| Crystal | System | Method | Remark | Relative energy of the parent bulk polymorph, referenced to bulk monoclinic P21/c [meV per cation] |
|---|---|---|---|---|
| Pca2_1 HfO2 (111) slab in vacuum (5 cation layers) | polar axis c, with 2 × (O replaced by 2 F) on each face per 45 Å² cell | one-shot HSE06 on r2SCAN+rVV10 orbitals and geometries | not checked against measurements | 71.9 |
| free-standing (112) slab of tetragonal (P42/nmc) Hf0.5Zr0.5O2 with 16 cation layers | indexed on a 3.6 × 3.6 × 5.2 Å cell, Hf and Zr in alternate planes, bare | r2SCAN on r2SCAN+rVV10 geometries | not checked against measurements | 114.1 |
| Pca2_1 ZrO2 (111) slab in vacuum (5 cation layers) | polar axis c, with 3 NH3 taken up on each face per 46 Å² cell | r2SCAN+rVV10 | not checked against measurements | 34.8 |